[scalar-relativistic ωB97M-V] an isolated pair of neutral Ag and Hg atoms, lowest electronic state found, head-on collision, by centre-of-mass energy (remark: not checked against measurements): r_min at 1 eV = 2.234 Å, r_min at 3 eV = 2.053 Å, r_min at 10 eV = 1.808 Å, r_min at 30 eV = 1.560 Å, r_min at 100 eV = 1.271 Å, r_min at 300 eV = 1.009 Å